Computed values

Compound & Symmetry & Theory & Intraband plasma frequency [eV] & Root-mean-square Fermi velocity [×10⁵ m/s] & Interconnect figure of merit ρλ [×10⁻¹⁶ Ω m²] & min. plasma freq. [eV] & Largest intraband plasma frequency [eV] & ρ0λ along the best axis [×10⁻¹⁶ Ω m²] \\
\hline
Ni2SrB2 & Cmcm, No. 63 & r2SCAN & 2.21 & 2.91 & 31.3 & 0.93 & 2.82 & 20.1 \\